Calculated properties

Compound  Space group  experiment  Functional  Remark  Result
Ba2LiPt2 (011)  No. 71  -  PBE  -  WF 2.14 eV
AlLi3S4Sr  No. 23  -  PBE  -  magnetic moment 0.00 μB/atom
VW  No. 65  -  r²SCAN+rVV10  -  E_f -0.07 eV/atom
Al3CuP2Se2 (001)  No. 115  -  r²SCAN+rVV10  -  EA (slab functional) 3.69 eV; ionization energy calculated with the slab's functional 4.85 eV
NaSbSe2  No. 15  -  r²SCAN+rVV10  -  E_f -0.75 eV/atom
AlInS3  No. 62  -  HSE06  -  calculated bandgap 2.87 eV
HoNi4P2  No. 136  -  r2SCAN  -  density 8.69 g cm⁻³; formation energy with respect to competing phases 3 meV per atom; Fermi-level density of states 0.70 per eV per atom
AsCsRu (001)  No. 129  -  PBE  -  WF 1.85 eV
MoS2 with a WS2 content of 20% and tantalum doping of 10^17.5 cm⁻³, for a growth temperature of 1025 °C and an anion share of 0.7  -  -  VASP (PBEsol)  -  log10 hole carrier concentration (cm-3) 17.24; chemical potential excess over saturation -1.57 eV
CeOSe  No. 129  -  PBEsol  -  ΔE(f → empty bands) in the Hubbard-I limit 0.3 eV
Cu2Hf  No. 139  -  r2SCAN  -  magnetic moment 0.00 μB/atom
MoS2: monolayer MoS2 with 2 O and 1 H added, and 1 Mo removed, structure 965eb0  -  -  Ours   (PBEsol)  -  energy change from the start -4.37 eV
Tl2AgPS4  C222  -  rev-vdW-DF2  -  V/N 23.6 Å^3/atom
threefold-coordinated oxygen vacancy adjacent to Sn in HfO2 at Δμ(O) = −3 eV  -  -  VASP (PBEsol, Makov-Payne)  -  trap depth of the first electron 1.80 eV; relaxation energy (1st e⁻) 1.35 eV; effective Hubbard U of the defect -0.512 eV; binding energy Eb 0.393 eV
BNaO4Si  No. 82  -  PBEsol  -  calculated direct band gap 5.89 eV
Cl4Cs2Yb (001)  No. 139  -  r²SCAN+rVV10  -  surface formation energy 0.16 J m⁻²
O16PbSi4Zr3  No. 122  -  r²SCAN+rVV10  -  magnetic moment 0.00 μB/atom
SnS:Na ([Na] = 10^18.4 cm⁻³, growth temperature 375 °C, anion share 1)  -  -  VASP (PBEsol)  -  log10 hole carrier concentration (cm-3) 19.30; log10 dopant solubility [cm^-3] 20.26; chemical potential excess over saturation -0.414 eV
Ac2Ir3Li  No. 166  -  PBE  -  E_f -0.41 eV/atom
alpha-O7P2Sr2  -  O7P2Sr2 (α, Pna21): density = 3.65 g/cm³ (X-ray)  r2SCAN  -  density 3.65 g cm⁻³; formation energy with respect to competing phases -23 meV per atom; cohesion energy 5.77 eV/atom
F6InTl  No. 148  -  r²SCAN+rVV10  -  electron effective mass for density of states calculations 0.52 m₀; m*e along the lightest axis 0.49 m₀; effective electron mass mn* in the direction of largest mass 0.55 m₀; energy separation to the next conduction band at the CBM 5.00 eV; m*_DOS,h 11.07 m₀; hole effective mass in the lightest direction 2.65 m₀
cation-first InP/GaInAs2 at +0.25% strain with Si–Si pairs  -  -  VASP (PBE)  positive if it keeps its carrier in the second material  valence band offset 0.872 eV; ΔECB -0.0358 eV
monazite-type AsBiO4  -  -  r2SCAN  -  electronic contribution to the dielectric constant from r2SCAN 4.55
Hg  No. 225  -  r²SCAN+rVV10  -  magnetic moment 0.00 μB/atom